Task: estimate the transition-state theory with Eckart tunneling on PBE0-D3(BJ)//ωB97X-D3(BJ) result for the gas-phase ligand exchange Ni(CH2CHCH2)Cp + SiCl4 → NiCpCl + SiCl3CH2CHCH2 (remark: not checked against measurements; needs a change of spin, so may be far slower; another path, which needs no crossing of spins, may set the rate).
Answer: log10 k (k in cm³ molecule⁻¹ s⁻¹, 100 °C, triplet path, high-pressure limit) -28.8, log10 k (k in cm³ molecule⁻¹ s⁻¹, 200 °C, triplet path, high-pressure limit) -25.7, log10 k (k in cm³ molecule⁻¹ s⁻¹, 300 °C, triplet path, high-pressure limit) -23.7 and log10 k (k in cm³ molecule⁻¹ s⁻¹, 400 °C, triplet path, high-pressure limit) -22.3

Q: What does GGA-PBEsol give for perovskite CaTiO3 with 1 Ba for Ca and 1 Zr for Ti in 8 formula units (one quasi-random cell, stress-free) (remark: not checked against measurements; the perovskite cell's tilts and polarity may come from its cation order)?
A: The total energy relative to the perovskite end members (0.875 CaTiO3 + 0.125 BaZrO3) is 123.3 meV per formula unit.

Task: estimate the ωB97M-V//r2SCAN+rVV10 result for the reaction N-H* + Hf(OMe)4 → N-Hf(OMe)3* + MeOH (first ligand exchange) on β-Si3N4(0001) with 6.0 NH2 and 6.0 NH per nm² (1.50 nm² cell) (remark: r2SCAN+rVV10 missed its lab check on barriers; the path ends above the lowest product, and the step's own rise may be far lower).
Answer: Ea,overall incl. desorption (largest energy increase from any state to a later one) 1.35 eV

Q: What does r2SCAN+rVV10 give for Pca2₁ Hf0.5Zr0.5O2 with 12.5% La on cation sites, compensated by vacancies on 3.12% of O sites (film orientation (001), 0% biaxial strain, single quasi-random Hf14Zr14La4O62 supercell, lowest unconstrained path located for switching 32 formula units) (remark: the saddle is unconfirmed)?
A: The volume per cation site at the transition state is 35.05 Å^3 and the computed bandgap (at the transition state) is 4.0 eV.

Q: What does DD-r2SCAN + one-dimensional multiphonon theory with HSE06 coupling give for carbon on the oxygen site complexed with interstitial hydrogen (C_O–H_i) in α-Al2O3 (spin-polarized, total moment 0 μB at charge state +3 and 1 μB at charge state +2, not the lowest-energy structure but a metastable one at charge state +2) (remark: it has rearranged away from the named sites; one charge is never the lowest (negative U); the carrier changes its orbital on the way; one vibration describes it poorly; from an extrapolated curve; such values missed their lab check badly, and real capture can be far faster)?
A: The direct MPE electron capture cross section at 300 K (initial charge +3) is 1.6e-15 cm².

Q: What does r2SCAN on HSE06 geometries give for silver on the silicon site (Ag_Si) in 3C-SiC in F-43m, cubic (3C polytype, charge -1, spin 1, about C3v symmetry, nucleus: C with 4 Si at 1.87 to 1.89 Å, 2.91 Å from the atom with the most spin, mean of 3 alike)?
A: The net spin within the atom's Voronoi cell is 0.023 electrons.

Q: What does PBE0-D3(BJ)/SMD//B3LYP-D4 give for Si-C scission in SiF3-CH2F by H3O⁺-mediated hydrolysis in water, modelling a low-k film before or after plasma exposure (1 M etchant, 3 more waters treated explicitly, associative channel) (remark: this method missed its lab check; probably too high, as the hydronium must stay beside the bond)?
A: The Gibbs free energy barrier at 25 °C (largest rise from the reactants or any preceding minimum) is 164.2 kJ mol⁻¹ and the per-bond log10 TST rate (rate in s⁻¹) for 1 M etchant at T = 25 °C is -16.0.

Q: What does ωB97M-V//ωB97X-D3(BJ) give for gaseous SbH(iPr)2 (name: hydridodiisopropylantimony) (remark: the ion is at best metastable)?
A: The weight of Sb-centered 5p orbitals in the relaxed anion's excess-electron orbital is 48 %, the weight of C-centered 2p orbitals in the relaxed anion's excess-electron orbital is 20 %, the weight of H-centered 1s orbitals in the relaxed anion's excess-electron orbital is 12 %, the weight of C-centered 2s orbitals in the relaxed anion's excess-electron orbital is 8 %, the residual weight of the relaxed anion's extra-electron orbital after projecting out the occupied free-atom shells is 10 % and the rms radius of the added electron's orbital at the anion equilibrium geometry is 2.4 Å.

Q: What does r²SCAN give for an O atom (bonded to 4 Zn; 3.17 Å from the defect) at interstitial H (charge +1; as a hydroxyl; nearest metals Zn at 2.5 Å, Zn at 2.6 Å, Zn at 2.6 Å, Zn at 2.7 Å and Zn at 2.9 Å) in amorphous In-Zn oxide (In:Zn = 1:2) (remark: such values missed their lab check; a learned potential made the glass)?
A: The C_Q (e²qQ/h) of ¹⁷O is 2.05 MHz and the asymmetry ηQ of the quadrupole coupling tensor is 0.26.

Task: estimate the r²SCAN result for a Zn atom (bonded to 4 O; to 5 O without the defect; 2.79 Å from the defect) at an O vacancy (charge +2; the missing O was bonded to 2 Ga and 1 Zn; nearest metals Ga at 2.1 Å, Zn at 2.1 Å, Ga at 2.5 Å, Zn at 2.8 Å and Ga at 3.1 Å) in amorphous Ga-Zn-O with Ga:Zn = 2:1 (remark: such values missed their lab check; a learned potential made the glass; includes a lasting rearrangement of the glass).
Answer: electric quadrupole interaction constant C_Q(⁶⁷Zn) 21.2 MHz and asymmetry ηQ of the quadrupole coupling tensor 0.45

Task: estimate the RPBE//r2SCAN+rVV10 result for initially clean m-WO3(001) after O → 2 Br exchange at 0.9 O sites per nm² (surface unit cell of 1.08 nm²).
Answer: change in the vacuum level from the unmodified surface, with potentials aligned deep in the slab 0.19 eV

Task: estimate the PBEsol ΔSCF on r2SCAN+rVV10 geometries result for a C atom (in C6H15O3Si; bonded to 3 H and C; one of 3 alike) of reacted Si(OEt)4 (split into C6H15O3Si (on Hf and O) and C2H5O (on Hf)) on HfO2(001) (monoclinic, clean surface) (at a coverage of 0.95/nm²) (remark: its lab check passed, but had no case like this; the surface is metastable, as it has a lower form; other products may be lower).
Answer: binding energy Eb of the carbon 1s level with respect to the vacuum level of the surface without adsorbates (calibrated to one measured line) 291.04 eV

Q: What does r2SCAN+rVV10 give for initially bare Rh(100), after adsorbing 0.9 Br per nm² (1.15 nm² cell) (remark: its electronic state is in doubt)?
A: The mean Bader charge before modification of surface Rh bonded to 1 Br of the added atoms is -0.04 e, the ⟨q_Bader⟩ after modification, surface Rh coordinated by 1 added Br is 0.03 e, the average backbond length to Rh before the modification for surface Rh bound to 1 of the added Br (intact backbonds only) is 2.650 Å and the mean d(Rh–Rh) of intact back bonds, post-modification, surface Rh with 1 added Br is 2.674 Å.

Q: What does GGA-PBEsol give for Nb-site Si impurity at the mixed dislocation (b = 1/2⟨111⟩, character angle 71°) in Nb in Im-3m, cubic (Burgers vector b = 1/2⟨111⟩, ξ = ⟨111⟩, glide on (110), linear defect density of 1 per 8.5 Å)?
A: The dNN(Si) in the bulk is 2.80 Å and the net charge on the silicon atom from Löwdin population analysis, in the bulk is -0.37 e.

Q: What does rev-vdW-DF2 give for Ag substituting for one Ti atom at a depth of 1.1 Å in Si/Ti-terminated Ti5Si3(0001) (remark: this method missed its lab check on pure metals)?
A: The substitution energy E_sub (Ag on the Ti site, elemental solid reference states) is 2.10 eV and the ΔE_seg (this site minus the equivalent site at 3.8 Å depth) is -0.02 eV.

Task: estimate the rev-vdW-DF2//r2SCAN+rVV10 result for the reaction Cu* + Br* + 2 CO(g) → Cu vacancy + CuBr(CO)2(g) at a top Cu atom (originally bonded to 3 Br) on CuBr(110) surface (surface unit cell of 1.78 nm²) (remark: not checked against measurements; the whole slab distorted, so it may not be the real surface).
Answer: overall reaction energy, normalized per atom removed -0.02 eV

Q: What does harmonic transition-state theory on rev-vdW-DF2 give for the SiH3Cl* → SiH2Cl* + H* step on a CoSi(100) slab with Co/Si termination and 3.2 Me-amd per nm² already adsorbed (1.56 nm² cell, Me-amd: N,N'-dimethylacetamidinate) (remark: this method missed its lab check on clean surfaces' barriers; the surface itself rearranges; the layer rearranges into a higher form than its reference, and a lower one may exist; it may split as it lands; the layer has a lower arrangement that the search missed)?
A: The log10(k1/s⁻¹), forward step, T = 200 °C is 11.7, the log10(k1/s⁻¹), forward step, T = 300 °C is 12.0 and the log10(k1/s⁻¹), forward step, T = 400 °C is 12.3.

Task: estimate the HSE06 on r2SCAN geometries result for an O atom (bonded to 1 In and 2 Ga; 2.97 Å from the defect) at an O vacancy (charge +2; the missing O was bonded to 1 In and 2 Ga; nearest metals Ga at 2.2 Å, In at 2.3 Å, Ga at 2.7 Å, Ga at 2.9 Å and Ga at 3.3 Å) in amorphous In-Ga-O with In:Ga = 1:5 (remark: such values missed their lab check; a learned potential made the glass).
Answer: C_Q (e²qQ/h) of ¹⁷O 3.93 MHz

Q: What does LAK on r2SCAN geometries give for a Ga atom (bonded to 4 O at 1.81 to 1.95 Å) in a-In–Ga–Zn–O with cation ratio In:Ga:Zn = 2:3:1 (quenched, defect-free, sample ID 7) (remark: such values missed their lab check; a learned potential made the glass)?
A: The C_Q(⁷¹Ga) is -26.3 MHz.

Q: What does RPBE + harmonic transition-state theory on rescaled r2SCAN geometries and vibrations give for interstitial fluorine diffusion in Ni-Al compound Ni2Al3 in P-3m1, trigonal (along [001], the slowest diffusion direction) (remark: not checked against measurements; the barrier within one plane is at rougher settings; one saddle of the network is mostly a move of host atoms, with an assumed prefactor; one hop wasn't confirmed by a DFT saddle, so a barrier may be higher; reaching this path from the most stable site may cost more)?
A: The common logarithm of the diffusion constant in m² s⁻¹ at 100 °C is -47.1, the common logarithm of the diffusion constant in m² s⁻¹ at 400 °C is -28.6, the common logarithm of the diffusion constant in m² s⁻¹ at 800 °C is -20.1, the activation energy for diffusion from the Arrhenius slope at 400 °C is 3.06 eV and the log₁₀ of the diffusivity prefactor in m²/s at 400 °C is -5.7.

Task: estimate the HISS result for copper on the zirconium site (Cu_Zr) in monoclinic ZrO2 in P21/c, monoclinic (M_tot = 3 μ_B at q = +2, M_tot = 2 μ_B at q = +1) (remark: the same atoms are lower as another defect; the spin is unsure; such values missed their lab check).
Answer: vertical PL energy, conduction band electron captured by the defect at q = +2 3.88 eV

Q: What does GGA-PBEsol give for Ga-doped rocksalt ZnO with Ga on 12.5% of cation sites and charge-compensating cation vacancies on 6.25% (fully relaxed Zn39Ga6O48 supercell, one special quasi-random structure)?
A: The lattice parameter a is 4.252 Å.

Task: estimate the G0W0@ωB97X-D3(BJ)//ωB97X-D3(BJ) result for gaseous (CH2SiH2)2 (name: 1,3-disilacyclobutane).
Answer: electron binding energy of occupied level 1, numbered downward from the highest with degenerate levels taken together 10.1 eV, electron binding energy of occupied level 2, numbered downward from the highest with degenerate levels taken together 10.8 eV, electron binding energy of occupied level 3, numbered downward from the highest with degenerate levels taken together 11.3 eV, electron binding energy of occupied level 4, numbered downward from the highest with degenerate levels taken together 11.9 eV, electron binding energy of occupied level 5, numbered downward from the highest with degenerate levels taken together 12.4 eV and electron binding energy of occupied level 6, numbered downward from the highest with degenerate levels taken together 14.0 eV

Task: estimate the GGA-PBEsol result for Si diffusion along the Σ19 (331)[1-10] symmetric tilt grain boundary in fcc Al (remark: the same calculation in r2SCAN missed its lab check).
Answer: Em(Si_Al–V_Al) along [1-10] 0.56 eV, Em(Si_Al–V_Al) along [11-6] 0.94 eV, migration energy of the Si interstitial or interstitialcy along [1-10] 0.24 eV and migration energy of the Si interstitial or interstitialcy along [11-6] 0.92 eV

Task: estimate the r2SCAN+rVV10 result for an F atom (bonded to C, and to Ta of the surface) of intact adsorbed hexafluorobutadiene on bare cubic TaN(100), distorted (coverage 0.65 per nm²) (remark: the thin slab distorts; the surface is metastable, as it has a lower form; at best metastable, as a reacted form is lower).
Answer: F-C bond distance 1.47 Å, distance from adsorbate F to the bonded surface Ta atom 2.45 Å and height relative to the topmost heavy atom of the surface before adsorption 1.5 Å

Task: estimate the ωB97M-V/SMD//B3LYP-D4 result for the splitting of the silicon–hydrogen bond of Si(SiH3)3–H (a cluster mimicking silicon) by HF dissolved in water (no additional explicit waters, 1 M etchant, direct pathway without adduct formation) (remark: this method missed its lab check).
Answer: electronic energy change on forming the reactant complex from the isolated reactants -8.3 kJ mol⁻¹, electronic energy of the transition state relative to the separated reactants (Si-F forms, Si-H breaks and H transfer) 147.0 kJ/mol and relative electronic energy of the product complex (separated reactants set to zero) -65.2 kJ mol⁻¹

Q: What does PW6B95-D3(BJ)//ωB97X-D3(BJ) give for the gas-phase proton-transfer reaction Hf(OH)Cl3 + H2O → Hf(OH)2Cl2 + HCl (remark: the same calculation in ωB97M-V missed its lab check on activation energies; the saddle lies below the separated products)?
A: The enthalpy of activation at 298 K (singlet pathway, from separated reactants) is 19.7 kJ mol⁻¹.

Q: What does HSE06 on r2SCAN geometries give for Mn interstitial at the perfect screw (0°) dislocation in Si in Fd-3m, cubic (Burgers vector 1/2⟨110⟩, line along ⟨110⟩, core structure: glide set, reconstructed with a double period, one defect per 15.4 Å of line) (remark: not checked against measurements)?
A: The thermodynamically stable defect charge state at the core, midgap Fermi level is 1 e, the stable q (bulk site, EF − EV = Eg/2) is 1 e, the Fermi level above the bulk VBM at which the defect at the core changes between charge states +1 and 0 is 0.87 eV, the charge transition level ε(+2/+1) in the bulk, relative to the VBM is 0.40 eV and the charge transition level ε(+1/0) in the bulk, relative to the VBM is 0.99 eV.

Task: estimate the B3LYP-D4/C-PCM result for the first transition state in the aqueous cleavage of the Si-Si bond of SiH-Si at a corner of a ten-atom cage cut from silicon and capped with H, as on a (111) face (a cluster model of silicon) by OH⁻ with N(CH3)4⁺ (3 further explicit waters, etchant at 1 mol/L, its parts already together, associative path; at this point: Si-O forms).
Answer: silicon–silicon separation along the bond to the leaving group 2.404 Å, imag. freq. (abs. value) 108 cm^-1, internuclear distance of the nascent Si–O bond 2.519 Å and angle between the incoming and leaving groups at the reaction center 175 deg

Q: What does ωB97M-V/SMD//B3LYP-D4 give for the reaction of the OH⁻ anion with GaCl2(H2O)–AsH2 (model compound for GaAs) that cleaves the Ga–As linkage in water (with 3 extra water molecules treated explicitly, 1 mol L⁻¹ etchant, via hydrolysis) (remark: this method missed its lab check; includes the metal's uptake of water; the metal may hold too few waters)?
A: The E(TS1) − E(separated reactants), Ga–O made and Ga–As broken is -27.2 kJ mol⁻¹.

Task: estimate the HSE result for strontium on the zinc site (Sr_Zn) in cubic ZnSe (using elemental reference phases for the atomic chemical potentials) (remark: not checked against measurements).
Answer: midgap formation energy -0.71 eV, thermodynamically stable charge state at EF = E_VBM + Eg/2 0.00 e and formation energy at the VBM for charge state 0 -0.71 eV

Q: What does optB88-vdW//rev-vdW-DF2 give for the reaction Ru(C2H5)Cp(CO)2* → Ru(C2H5)Cp(CO)* + CO* on Ru(0001) precovered with 3.1 C2H5 per nm² (1.59 nm² cell) (remark: the same calculation in rev-vdW-DF2 missed its lab check on clean surfaces' barriers; the barrier may be too high, as the path starts above the reactants' lowest state; any barrier to entering the layer is left out)?
A: The saddle-point energy with respect to the gaseous reactant is -2.35 eV.